Computed values

We ran transition-state theory with Eckart tunneling on PBE0-D3(BJ)//ωB97X-D3(BJ) on RuF5 + (CH3)3CNH2 → Ru((CH3)3CNH)F4 + HF (protonolysis, gas phase) (remark: the same calculation in ωB97M-V missed its lab check on rates; in ωB97M-V at 300 °C it's limited by collisions, so only an upper bound; needs a change of spin, so may be far slower; overstated, as the saddle lies below the reactants) and found that its quartet-channel log₁₀[k_HPL/(cm³ molecule⁻¹ s⁻¹)] at 100 °C is -9.5, its quartet-channel log₁₀[k_HPL/(cm³ molecule⁻¹ s⁻¹)] at 200 °C is -9.5, its quartet-channel log₁₀[k_HPL/(cm³ molecule⁻¹ s⁻¹)] at 300 °C is -9.4 and its quartet-channel log₁₀[k_HPL/(cm³ molecule⁻¹ s⁻¹)] at 400 °C is -9.4.
We ran transition-state theory with Eckart tunneling on PW6B95-D3(BJ)//ωB97X-D3(BJ) on the gas-phase insertion GeCl4 + GeH2 → GeH2ClGeCl3 (remark: the same calculation in ωB97M-V missed its lab check on rates; overstated, as the saddle lies below the reactants; may be far slower at low pressure) and found that its log10 of the bimolecular rate constant in cm³/(molecule·s) at 100 °C (high-pressure limit) is -12.1, its log10 of the bimolecular rate constant in cm³/(molecule·s) at 200 °C (high-pressure limit) is -12.4, its log10 of the bimolecular rate constant in cm³/(molecule·s) at 300 °C (high-pressure limit) is -12.6 and its log10 of the bimolecular rate constant in cm³/(molecule·s) at 400 °C (high-pressure limit) is -12.7.
When the formation of CH3Si(CH3)2GeH2Cl from SiCl(CH3)3 and GeH2 via gas-phase insertion is calculated with transition-state theory with Eckart tunneling on PW6B95-D3(BJ)//ωB97X-D3(BJ) (remark: the same calculation in ωB97M-V missed its lab check on rates; may be far slower at low pressure), the log10 of the bimolecular rate constant in cm³/(molecule·s) at 100 °C (high-pressure limit) is -16.3, the log10 of the bimolecular rate constant in cm³/(molecule·s) at 200 °C (high-pressure limit) is -15.9, the log10 of the bimolecular rate constant in cm³/(molecule·s) at 300 °C (high-pressure limit) is -15.6 and the log10 of the bimolecular rate constant in cm³/(molecule·s) at 400 °C (high-pressure limit) is -15.3.
We ran transition-state theory with Eckart tunneling on PBE0-D3(BJ)//ωB97X-D3(BJ) on the gas-phase reaction of Mo(C6H6)(CO)2 with SiH2Cl2 giving the oxidative-addition product Mo(SiH2Cl)(C6H6)Cl(CO)2 (remark: the same calculation in ωB97M-V missed its lab check on rates; part of the path wasn't followed, so the barrier may be higher; overstated, as the saddle lies below the reactants; may be far slower at low pressure) and found that its log10 of the bimolecular rate constant in cm³/(molecule·s) at 100 °C (high-pressure limit) is -9.6, its log10 of the bimolecular rate constant in cm³/(molecule·s) at 200 °C (high-pressure limit) is -10.0, its log10 of the bimolecular rate constant in cm³/(molecule·s) at 300 °C (high-pressure limit) is -10.8 and its log10 of the bimolecular rate constant in cm³/(molecule·s) at 400 °C (high-pressure limit) is -11.5.
We ran transition-state theory with Eckart tunneling on PBE0-D3(BJ)//ωB97X-D3(BJ) (ωB97X-V for some structures) on the gas-phase ligand exchange MoCp(CO)2(NO) + Al(CH3)3 → Mo(CH3)(CO)2(NO) + Al(CH3)2Cp (remark: not checked against measurements) and found that its log10 of the bimolecular rate constant in cm³/(molecule·s) at 100 °C (high-pressure limit) is -41.2, its log10 of the bimolecular rate constant in cm³/(molecule·s) at 200 °C (high-pressure limit) is -35.7, its log10 of the bimolecular rate constant in cm³/(molecule·s) at 300 °C (high-pressure limit) is -32.2 and its log10 of the bimolecular rate constant in cm³/(molecule·s) at 400 °C (high-pressure limit) is -29.6.
When MoOF4(g) + (CH3)3CNH2(g) → MoO((CH3)3CNH)F3(g) + HF(g) is calculated with transition-state theory with Eckart tunneling on PW6B95-D3(BJ)//ωB97X-D3(BJ) (remark: the same calculation in ωB97M-V missed its lab check on rates), the log10 of the bimolecular rate constant in cm³/(molecule·s) at 100 °C (high-pressure limit) is -18.7, the log10 of the bimolecular rate constant in cm³/(molecule·s) at 200 °C (high-pressure limit) is -18.0, the log10 of the bimolecular rate constant in cm³/(molecule·s) at 300 °C (high-pressure limit) is -17.4 and the log10 of the bimolecular rate constant in cm³/(molecule·s) at 400 °C (high-pressure limit) is -17.0.
We ran transition-state theory with Eckart tunneling on r2SCAN-D4//ωB97X-D3(BJ) on the gas-phase abstraction by CH3 from Nb(N(CH3)2)5, giving Nb(CH3NCH2)(N(CH3)2)4 + CH4 (remark: not checked against measurements) and found that its log10 of the bimolecular rate constant in cm³/(molecule·s) at 100 °C (high-pressure limit) is -14.7, its log10 of the bimolecular rate constant in cm³/(molecule·s) at 200 °C (high-pressure limit) is -14.4, its log10 of the bimolecular rate constant in cm³/(molecule·s) at 300 °C (high-pressure limit) is -14.1 and its log10 of the bimolecular rate constant in cm³/(molecule·s) at 400 °C (high-pressure limit) is -13.9.
When the gas-phase protolysis SiH3N(CH3)2 + HN(CH3)2 → SiH2(N(CH3)2)2 + H2 is calculated with transition-state theory with Eckart tunneling on CCSD(T)//ωB97X-D3(BJ) (remark: the same calculation in ωB97M-V missed its lab check on rates), the log10 of the bimolecular rate constant in cm³/(molecule·s) at 100 °C (high-pressure limit) is -32.3, the log10 of the bimolecular rate constant in cm³/(molecule·s) at 200 °C (high-pressure limit) is -28.8, the log10 of the bimolecular rate constant in cm³/(molecule·s) at 300 °C (high-pressure limit) is -26.5 and the log10 of the bimolecular rate constant in cm³/(molecule·s) at 400 °C (high-pressure limit) is -24.8.
We ran transition-state theory with Eckart tunneling on PW6B95-D3(BJ)//ωB97X-D3(BJ) on the reaction of Ti(NH2)Cl3 with NH3 to form Ti(NH2)2Cl2 and HCl in the gas phase (remark: the same calculation in ωB97M-V missed its lab check on rates) and found that its log10 of the bimolecular rate constant in cm³/(molecule·s) at 100 °C (high-pressure limit) is -23.4, its log10 of the bimolecular rate constant in cm³/(molecule·s) at 200 °C (high-pressure limit) is -21.4, its log10 of the bimolecular rate constant in cm³/(molecule·s) at 300 °C (high-pressure limit) is -20.1 and its log10 of the bimolecular rate constant in cm³/(molecule·s) at 400 °C (high-pressure limit) is -19.1.
We ran transition-state theory with Eckart tunneling on ωB97M-V//ωB97X-D3(BJ) on the reaction of Hf(CH3O)2(NH2)2 with NH3 to form Hf(CH3O)(NH2)3 and CH3OH in the gas phase (remark: this method missed its lab check on rates) and found that its log10 of the bimolecular rate constant in cm³/(molecule·s) at 100 °C (high-pressure limit) is -19.1, its log10 of the bimolecular rate constant in cm³/(molecule·s) at 200 °C (high-pressure limit) is -17.3, its log10 of the bimolecular rate constant in cm³/(molecule·s) at 300 °C (high-pressure limit) is -16.5 and its log10 of the bimolecular rate constant in cm³/(molecule·s) at 400 °C (high-pressure limit) is -16.1.
When the gas-phase reaction Hf(N(CH3)2)3Cp + cyclo[CH2SiH2CH2SiH2] → Hf(CH2SiH2CH2SiH2(cyclo[CHCHCHCHCH]))(N(CH3)2)3 (second reactant: a molecular model of a carbosilane ring of two Si; surface modeled: a low-k organosilicate) is calculated with transition-state theory with Eckart tunneling on ωB97M-V//ωB97X-D3(BJ) (remark: not checked against measurements; another of the model's groups binds in the highest saddle, which may lie too low), the log10 of the bimolecular rate constant in cm³/(molecule·s) at 100 °C (high-pressure limit) is -43.9, the log10 of the bimolecular rate constant in cm³/(molecule·s) at 200 °C (high-pressure limit) is -37.9, the log10 of the bimolecular rate constant in cm³/(molecule·s) at 300 °C (high-pressure limit) is -34.0 and the log10 of the bimolecular rate constant in cm³/(molecule·s) at 400 °C (high-pressure limit) is -31.3.
We ran transition-state theory with Eckart tunneling on r2SCAN-D4//ωB97X-D3(BJ) on the gas-phase oxidative addition Ru(CH2CHCH2)2 + H2O → RuH(CH2CHCH2)2(OH) (remark: the same calculation in ωB97M-V missed its lab check on rates; may be far slower at low pressure) and found that its log10 of the bimolecular rate constant in cm³/(molecule·s) at 100 °C (high-pressure limit) is -15.2, its log10 of the bimolecular rate constant in cm³/(molecule·s) at 200 °C (high-pressure limit) is -14.9, its log10 of the bimolecular rate constant in cm³/(molecule·s) at 300 °C (high-pressure limit) is -14.7 and its log10 of the bimolecular rate constant in cm³/(molecule·s) at 400 °C (high-pressure limit) is -14.5.
We ran transition-state theory with Eckart tunneling on r2SCAN-D4//ωB97X-D3(BJ) on the gas-phase protolysis Ir(acac)(CO)2 + (CH3)2NNH2 → Ir(CH3N(CH3)NH)(CO)2 + Hacac (Hacac: acetylacetone (enol), acac: acetylacetonate) (remark: the same calculation in ωB97M-V missed its lab check on rates) and found that its log10 of the bimolecular rate constant in cm³/(molecule·s) at 100 °C (high-pressure limit) is -23.7, its log10 of the bimolecular rate constant in cm³/(molecule·s) at 200 °C (high-pressure limit) is -22.0, its log10 of the bimolecular rate constant in cm³/(molecule·s) at 300 °C (high-pressure limit) is -20.9 and its log10 of the bimolecular rate constant in cm³/(molecule·s) at 400 °C (high-pressure limit) is -20.1.
We ran transition-state theory with Eckart tunneling on r2SCAN-D4//ωB97X-D3(BJ) on the gas-phase protolysis AlH(CH3)F + HF → AlHF2 + CH4 (remark: the same calculation in ωB97M-V missed its lab check on rates; overstated, as the saddle lies below the reactants) and found that its log10 of the bimolecular rate constant in cm³/(molecule·s) at 100 °C (high-pressure limit) is -9.3, its log10 of the bimolecular rate constant in cm³/(molecule·s) at 200 °C (high-pressure limit) is -9.5, its log10 of the bimolecular rate constant in cm³/(molecule·s) at 300 °C (high-pressure limit) is -9.9 and its log10 of the bimolecular rate constant in cm³/(molecule·s) at 400 °C (high-pressure limit) is -10.2.
We ran transition-state theory with Eckart tunneling on r2SCAN-D4//ωB97X-D3(BJ) on the gas-phase protolysis Pt(CH3)3Cp + HBr → Pt(CH3)3Br + CpH (remark: the same calculation in ωB97M-V missed its lab check on rates) and found that its log10 of the bimolecular rate constant in cm³/(molecule·s) at 100 °C (high-pressure limit) is -21.4, its log10 of the bimolecular rate constant in cm³/(molecule·s) at 200 °C (high-pressure limit) is -19.8, its log10 of the bimolecular rate constant in cm³/(molecule·s) at 300 °C (high-pressure limit) is -18.6 and its log10 of the bimolecular rate constant in cm³/(molecule·s) at 400 °C (high-pressure limit) is -17.8.
We ran transition-state theory with Eckart tunneling on r2SCAN-D4//ωB97X-D3(BJ) on VOCl3(g) + HN(CH3)2(g) → VO(N(CH3)2)Cl2(g) + HCl(g) (remark: the same calculation in ωB97M-V missed its lab check on rates) and found that its log10 of the bimolecular rate constant in cm³/(molecule·s) at 100 °C (high-pressure limit) is -17.3, its log10 of the bimolecular rate constant in cm³/(molecule·s) at 200 °C (high-pressure limit) is -16.7, its log10 of the bimolecular rate constant in cm³/(molecule·s) at 300 °C (high-pressure limit) is -16.2 and its log10 of the bimolecular rate constant in cm³/(molecule·s) at 400 °C (high-pressure limit) is -15.9.
We ran transition-state theory with Eckart tunneling on PW6B95-D3(BJ)//ωB97X-D3(BJ) (ωB97X-V for some structures) on the ligand-exchange pathway from WH(O)Cl3 + AlH3 to WH2(O)Cl2 + AlH2Cl in the gas phase (remark: not checked against measurements; overstated, as the saddle lies below the reactants) and found that its log10 of the bimolecular rate constant in cm³/(molecule·s) at 100 °C (high-pressure limit) is -11.3, its log10 of the bimolecular rate constant in cm³/(molecule·s) at 200 °C (high-pressure limit) is -11.6, its log10 of the bimolecular rate constant in cm³/(molecule·s) at 300 °C (high-pressure limit) is -11.8 and its log10 of the bimolecular rate constant in cm³/(molecule·s) at 400 °C (high-pressure limit) is -11.9.
When the gas-phase oxidative addition MoHCp(CO)2 + CH4 → MoH2(CH3)Cp(CO)2 is calculated with transition-state theory with Eckart tunneling on ωB97M-V//ωB97X-D3(BJ) (remark: this method missed its lab check on rates; may be far slower at low pressure), the log10 of the bimolecular rate constant in cm³/(molecule·s) at 100 °C (high-pressure limit) is -15.2, the log10 of the bimolecular rate constant in cm³/(molecule·s) at 200 °C (high-pressure limit) is -14.8, the log10 of the bimolecular rate constant in cm³/(molecule·s) at 300 °C (high-pressure limit) is -14.5 and the log10 of the bimolecular rate constant in cm³/(molecule·s) at 400 °C (high-pressure limit) is -14.2.
We ran transition-state theory with Eckart tunneling on ωB97M-V//ωB97X-D3(BJ) on the gas-phase reaction of MoI4 with H2 giving the oxidative-addition product MoH2I4 (remark: this method missed its lab check on rates; in ωB97M-V at 300 °C it's limited by the product's own Gibbs energy, so only an upper bound; needs a change of spin, so may be far slower; may be far slower at low pressure; a path in another spin may be far faster; the path was sought to a higher form of the product, so it may be slower) and found that its log10 of the singlet-channel high-pressure limiting rate coefficient in cm³ molecule⁻¹ s⁻¹ at 100 °C is -29.0, its log10 of the singlet-channel high-pressure limiting rate coefficient in cm³ molecule⁻¹ s⁻¹ at 200 °C is -25.4, its log10 of the singlet-channel high-pressure limiting rate coefficient in cm³ molecule⁻¹ s⁻¹ at 300 °C is -23.0 and its log10 of the singlet-channel high-pressure limiting rate coefficient in cm³ molecule⁻¹ s⁻¹ at 400 °C is -21.3.
We ran transition-state theory with Eckart tunneling on r2SCAN-D4//ωB97X-D3(BJ) on the gas-phase reaction MoH2Cp2 + SiCl(OSiH3)3 → MoHCp2Cl + SiH(OSiH3)3 (second reactant: a molecular model of a chloride; surface modeled: silica) (remark: not checked against measurements; another path may be far faster) and found that its log10 of the bimolecular rate constant in cm³/(molecule·s) at 100 °C (high-pressure limit) is -36.9, its log10 of the bimolecular rate constant in cm³/(molecule·s) at 200 °C (high-pressure limit) is -32.6, its log10 of the bimolecular rate constant in cm³/(molecule·s) at 300 °C (high-pressure limit) is -29.8 and its log10 of the bimolecular rate constant in cm³/(molecule·s) at 400 °C (high-pressure limit) is -27.8.
We ran transition-state theory with Eckart tunneling on r2SCAN-D4//ωB97X-D3(BJ) on the reaction of HfFI3 with HI to form HfI4 and HF in the gas phase (remark: the same calculation in ωB97M-V missed its lab check on rates) and found that its log10 of the bimolecular rate constant in cm³/(molecule·s) at 100 °C (high-pressure limit) is -19.4, its log10 of the bimolecular rate constant in cm³/(molecule·s) at 200 °C (high-pressure limit) is -18.2, its log10 of the bimolecular rate constant in cm³/(molecule·s) at 300 °C (high-pressure limit) is -17.5 and its log10 of the bimolecular rate constant in cm³/(molecule·s) at 400 °C (high-pressure limit) is -16.9.
When the gas-phase ligand exchange Ti(CH3)Cl3 + AlCl3 → TiCl4 + Al(CH3)Cl2 is calculated with transition-state theory with Eckart tunneling on r2SCAN-D4//ωB97X-D3(BJ) (remark: not checked against measurements; overstated, as the saddle lies below the reactants), the log10 of the bimolecular rate constant in cm³/(molecule·s) at 100 °C (high-pressure limit) is -14.9, the log10 of the bimolecular rate constant in cm³/(molecule·s) at 200 °C (high-pressure limit) is -14.9, the log10 of the bimolecular rate constant in cm³/(molecule·s) at 300 °C (high-pressure limit) is -14.9 and the log10 of the bimolecular rate constant in cm³/(molecule·s) at 400 °C (high-pressure limit) is -14.9.
When the reaction of TiF4 with CH3CH2OH to form Ti(CH3CH2O)F3 and HF in the gas phase is calculated with transition-state theory with Eckart tunneling on CCSD(T)//ωB97X-D3(BJ) (remark: the same calculation in ωB97M-V missed its lab check on rates; its basis overbinds saddles with such heavy atoms, so the barrier is probably too low), the log10 of the bimolecular rate constant in cm³/(molecule·s) at 100 °C (high-pressure limit) is -15.3, the log10 of the bimolecular rate constant in cm³/(molecule·s) at 200 °C (high-pressure limit) is -15.1, the log10 of the bimolecular rate constant in cm³/(molecule·s) at 300 °C (high-pressure limit) is -15.0 and the log10 of the bimolecular rate constant in cm³/(molecule·s) at 400 °C (high-pressure limit) is -14.8.
We ran transition-state theory with Eckart tunneling on ωB97M-V//ωB97X-D3(BJ) on the gas-phase protolysis Mo(N(CH3)2)4 + CH3CH(CH3)OH → Mo(CH3CH(CH3)O)(N(CH3)2)3 + HN(CH3)2 (remark: this method missed its lab check on rates) and found that its log10 of the bimolecular rate constant in cm³/(molecule·s) at 100 °C (high-pressure limit) is -17.5, its log10 of the bimolecular rate constant in cm³/(molecule·s) at 200 °C (high-pressure limit) is -17.1, its log10 of the bimolecular rate constant in cm³/(molecule·s) at 300 °C (high-pressure limit) is -16.9 and its log10 of the bimolecular rate constant in cm³/(molecule·s) at 400 °C (high-pressure limit) is -16.7.
When the ligand-exchange pathway from GaH2(C2H5) + SiH4 to GaH3 + SiH3CH2CH3 in the gas phase is calculated with transition-state theory with Eckart tunneling on ωB97M-V//ωB97X-D3(BJ) (remark: not checked against measurements), the log10 of the bimolecular rate constant in cm³/(molecule·s) at 100 °C (high-pressure limit) is -30.0, the log10 of the bimolecular rate constant in cm³/(molecule·s) at 200 °C (high-pressure limit) is -26.6, the log10 of the bimolecular rate constant in cm³/(molecule·s) at 300 °C (high-pressure limit) is -24.3 and the log10 of the bimolecular rate constant in cm³/(molecule·s) at 400 °C (high-pressure limit) is -22.6.
When the gas-phase protolysis Ga(C2H5)(OH)2 + H2O → Ga(OH)3 + C2H6 is calculated with transition-state theory with Eckart tunneling on ωB97M-V//ωB97X-D3(BJ) (remark: this method missed its lab check on rates), the log10 of the bimolecular rate constant in cm³/(molecule·s) at 100 °C (high-pressure limit) is -23.1, the log10 of the bimolecular rate constant in cm³/(molecule·s) at 200 °C (high-pressure limit) is -21.1, the log10 of the bimolecular rate constant in cm³/(molecule·s) at 300 °C (high-pressure limit) is -19.8 and the log10 of the bimolecular rate constant in cm³/(molecule·s) at 400 °C (high-pressure limit) is -18.8.
We ran transition-state theory with Eckart tunneling on PBE0-D3(BJ)//ωB97X-D3(BJ) on the ligand-exchange pathway from MoO2Br2 + SiCl(CH3)3 to MoO2BrCl + SiBr(CH3)3 in the gas phase (remark: not checked against measurements) and found that its log10 of the bimolecular rate constant in cm³/(molecule·s) at 100 °C (high-pressure limit) is -29.9, its log10 of the bimolecular rate constant in cm³/(molecule·s) at 200 °C (high-pressure limit) is -26.8, its log10 of the bimolecular rate constant in cm³/(molecule·s) at 300 °C (high-pressure limit) is -24.8 and its log10 of the bimolecular rate constant in cm³/(molecule·s) at 400 °C (high-pressure limit) is -23.4.
When gas-phase Cu(Me-amd) + H -> Cu(CH3NC(CH3)NCH2) + H2 (Me-amd: N,N'-dimethylacetamidinate) is calculated with transition-state theory with Eckart tunneling on PW6B95-D3(BJ)//ωB97X-D3(BJ) (remark: not checked against measurements; in ωB97M-V at 300 °C it's limited by collisions, so only an upper bound; overstated, as the saddle lies below the reactants), the log10 of the bimolecular rate constant in cm³/(molecule·s) at 100 °C (high-pressure limit) is -8.7, the log10 of the bimolecular rate constant in cm³/(molecule·s) at 200 °C (high-pressure limit) is -8.6, the log10 of the bimolecular rate constant in cm³/(molecule·s) at 300 °C (high-pressure limit) is -8.6 and the log10 of the bimolecular rate constant in cm³/(molecule·s) at 400 °C (high-pressure limit) is -8.5.
We ran transition-state theory with Eckart tunneling on r2SCAN-D4//ωB97X-D3(BJ) on the gas-phase protolysis MoHCp2I + HI → MoCp2I2 + H2 (remark: the same calculation in ωB97M-V missed its lab check on rates) and found that its log10 of the bimolecular rate constant in cm³/(molecule·s) at 100 °C (high-pressure limit) is -26.4, its log10 of the bimolecular rate constant in cm³/(molecule·s) at 200 °C (high-pressure limit) is -23.5, its log10 of the bimolecular rate constant in cm³/(molecule·s) at 300 °C (high-pressure limit) is -21.6 and its log10 of the bimolecular rate constant in cm³/(molecule·s) at 400 °C (high-pressure limit) is -20.3.
We ran transition-state theory with Eckart tunneling on r2SCAN-D4//ωB97X-D3(BJ) on the ligand-exchange pathway from RuH(O)F3 + SiH4 to RuH2(O)F2 + SiH3F in the gas phase (remark: not checked against measurements; a species has a lower, rearranged form) and found that its log10 of the bimolecular rate constant in cm³/(molecule·s) at 100 °C (high-pressure limit) is -20.6, its log10 of the bimolecular rate constant in cm³/(molecule·s) at 200 °C (high-pressure limit) is -19.1, its log10 of the bimolecular rate constant in cm³/(molecule·s) at 300 °C (high-pressure limit) is -18.1 and its log10 of the bimolecular rate constant in cm³/(molecule·s) at 400 °C (high-pressure limit) is -17.3.
We ran transition-state theory with Eckart tunneling on r2SCAN-D4//ωB97X-D3(BJ) on the gas-phase ligand swap Zr(N(CH3)2)4 + SiH2Cl2 → Zr(N(CH3)2)3Cl + SiH2ClN(CH3)2 (remark: not checked against measurements; overstated, as the saddle lies below the reactants) and found that its log10 of the bimolecular rate constant in cm³/(molecule·s) at 100 °C (high-pressure limit) is -13.0, its log10 of the bimolecular rate constant in cm³/(molecule·s) at 200 °C (high-pressure limit) is -13.8, its log10 of the bimolecular rate constant in cm³/(molecule·s) at 300 °C (high-pressure limit) is -14.2 and its log10 of the bimolecular rate constant in cm³/(molecule·s) at 400 °C (high-pressure limit) is -14.5.
When the reaction of MoOCl3F with HF to form MoOCl2F2 and HCl in the gas phase is calculated with transition-state theory with Eckart tunneling on CCSD(T)//ωB97X-D3(BJ) (remark: the same calculation in ωB97M-V missed its lab check on rates; its basis overbinds saddles with such heavy atoms, so the barrier is probably too low), the log10 of the bimolecular rate constant in cm³/(molecule·s) at 100 °C (high-pressure limit) is -17.8, the log10 of the bimolecular rate constant in cm³/(molecule·s) at 200 °C (high-pressure limit) is -16.9, the log10 of the bimolecular rate constant in cm³/(molecule·s) at 300 °C (high-pressure limit) is -16.2 and the log10 of the bimolecular rate constant in cm³/(molecule·s) at 400 °C (high-pressure limit) is -15.8.